Compound & Symmetry & Case & Functional & Result \\
\hline
1T-PtSe2 & - & - & r²SCAN+rVV10+SOC & density of states within about 0.4 eV of the Fermi energy 0.208 states/eV per atom \\
Nb2C & Pbcn & - & HSE06 & density of states within about 0.4 eV of the Fermi energy 0.341 states/eV per atom \\
La2PtAl6Si4 & R-3m & substitutional Sn on the Si site (site 1 of 2), 1/16 substitution & r²SCAN+SOC & density of states within about 0.4 eV of the Fermi energy 0.265 states/eV per atom \\
TiNbWN3 & P3m1 & - & SCAN & density of states within about 0.4 eV of the Fermi energy 0.277 states/eV per atom \\
HfTiTa2Ge2 & I4mm & substitutional Pb on the Ta site, 1/10 substitution & r2SCAN & density of states within about 0.4 eV of the Fermi energy 0.471 states/eV per atom \\
Hf8C3As2N3 & P-3m1 & substitutional O on the N site (site 1 of 2), 11.1% O doping & PBEsol & density of states within about 0.4 eV of the Fermi energy 0.242 states/eV per atom \\
ThSi2-type YSi2 & I41/amd & Bi substituting for Si, 1 in 20 & WC & density of states within about 0.4 eV of the Fermi energy 0.418 states/eV per atom \\
WAl5 & P6322 & - & AM05 & density of states within about 0.4 eV of the Fermi energy 0.193 states/eV per atom \\
TaVSi & Pnma & - & r2SCAN & density of states within about 0.4 eV of the Fermi energy 0.402 states/eV per atom \\
Pd2Au8Ag & C2/m & - & SG4 & density of states within about 0.4 eV of the Fermi energy 0.328 states/eV per atom \\
Ti3Ru2 & P4/mmm & neutral Ru-on-Ti antisite (site 2 of 4), simulation box of 40 atoms & r2SCAN & density of states within about 0.4 eV of the Fermi energy 0.532 states/eV per atom \\
ZrTi4Mn & C2/m & - & MVS & density of states within about 0.4 eV of the Fermi energy 0.828 states/eV per atom \\
Ca2RhIn3 & P63/mmc & neutral Rh vacancy, simulation box of 36 atoms & HSE06 & density of states within about 0.4 eV of the Fermi energy 0.406 states/eV per atom \\
Ru3NiAl4 & Pmmm & - & r2SCAN & density of states within about 0.4 eV of the Fermi energy 0.516 states/eV per atom \\
BaIr2RhGa4 & R-3m & substitutional Co on the Ir site, 1/8 substitution & vdW-DF-C09 & density of states within about 0.4 eV of the Fermi energy 0.458 states/eV per atom \\
MnCu3O4 & Fmmm & - & PBEsol & density of states within about 0.4 eV of the Fermi energy 0.525 states/eV per atom; spin polarisation in the vicinity of the Fermi level 4.25 %; maximum local spin moment 3.011 μB \\